Computed values

[DFT-PBEsol] Ru substitutional for Si at the C11b WSi2 (211) twin boundary, one impurity atom per 0.85 nm² (remark: not checked against measurements; the solute relaxes over 1 Å off that site): lowest segregation energy, referenced to a substitutional site in bulk WSi2 (negative values favour segregation) = -2.60 eV